Computed values

| Crystal | Space group | measured | Theory | Remark | Result |
|---|---|---|---|---|---|
| KCmPd6 | Fm-3m | - | r2SCAN | the magnetic order is undecided | largest atomic moment 6.75 μB; magnetisation 0.00 T; size of the spin polarisation at Fermi level 0.0 %; lead of parallel spins over the best other order -2 meV per magnetic atom |
| Mg(BF4)2 | C2/m | - | r²SCAN+rVV10 | - | volume 11.0 Å³ per atom |
| Cs2Te | Pnma | density 4.3 g/cm³ (pycnometric) | r²SCAN+rVV10 | - | density 4.49 g/cm³; energy above competing phases -163 meV/atom; cohesive energy 2.61 eV/atom |
| TlBH4 | F-43m | - | r2SCAN | - | volume 13.0 Å³ per atom |
| AgIn3Sb2Te2 | Cm | - | r²SCAN+rVV10 | - | volume 34.2 Å³ per atom |
| NiRuSe4 | P2_1/c | - | r2SCAN | - | volume 18.0 Å³ per atom |
| Ag2Fe4Se2S5 | C2 | - | r2SCAN | - | largest atomic moment 3.36 μB; magnetisation 0.00 T; lead of parallel spins over the best other order -518 meV per magnetic atom |
| NbSeS | P-6m2 | - | optB86b-vdW | - | volume 20.1 Å³ per atom |
| Cr2IrPt5 | Cmmm | - | PBE | - | theoretical band gap 0.00 eV |
| BaNiCrF7 | Imma | - | PBE | - | theoretical least direct gap 1.09 eV |
| Sr2ZnReO6 | I4/m | - | PBE | - | largest atomic moment 0.44 μB; magnetisation 0.09 T; size of the spin polarisation at Fermi level 100 %; lead of parallel spins over the best other order 26 meV per magnetic atom |
| TaTe2Cl6 | C2/m | - | r²SCAN+rVV10 | - | magnetic moment 0.00 μB per atom |
| TiMoCN | R3m | - | r2SCAN | - | formation energy -0.83 eV per atom |
| TaMnNi2 | I-4m2 | - | r2SCAN | - | magnetic moment 0.85 μB per atom |
| AuBi2I | R-3m | - | r2SCAN | - | density 9.42 g/cm³; energy above competing phases 13 meV/atom; cohesive energy 2.48 eV/atom; states at Fermi level 0.30 per eV per atom |
| Li5Ni3O8 | R-3m | - | r²SCANh | - | formation energy -1.60 eV per atom |
| KTaN2 | P212121 | - | r²SCAN+rVV10 | - | shear modulus 33 GPa; Young's modulus 83 GPa |
| ScAlCO | R-3m | - | HSE06 | - | theoretical least direct gap 2.42 eV |
| Li5Te2Br | P3m1 | - | r2SCAN | - | electronic permittivity by r2SCAN 3.96 |
| K2Na2SiSe4 | Ccc2 | - | r²SCAN+rVV10 | - | magnetic moment 0.00 μB per atom |
| CrSF | Pmmn | - | r²SCAN+rVV10 | - | formation energy -1.85 eV per atom |
| Th3Fe3Sb4 | I-43d | - | r2SCAN | - | formation energy -0.53 eV per atom |
| RbAlF4 | P-4 | - | PBE | - | magnetic moment 0.00 μB per atom |
| NiFe2S6 | Pnnm | - | PBE | - | largest atomic moment 0.69 μB; magnetisation 0.00 T; size of the spin polarisation at Fermi level 0.0 %; lead of parallel spins over the best other order -26 meV per magnetic atom |